According to HSE06 hybrid DFT, a Ge dangling bond (backed by two Si and one Ge) with added H near the interface of SiO2 on relaxed Si0.25Ge0.75(001) (z = 1.4 Å into Si0.25Ge0.75, with z = 0 at interface 1) (remark: one site in one model; a lower structure may be missing; this method missed its lab check) has a binding energy (positive if bound) relative to interstitial H 8.6 Å into the Si0.25Ge0.75 (Fermi level at the VBM of Si0.25Ge0.75) of 1.94 eV, a binding energy (positive if bound) relative to interstitial H 8.6 Å into the Si0.25Ge0.75 (Fermi level at mid-gap of Si0.25Ge0.75) of 2.22 eV and a binding energy (positive if bound) relative to interstitial H 8.6 Å into the Si0.25Ge0.75 (Fermi level at the CBM of Si0.25Ge0.75) of 1.49 eV.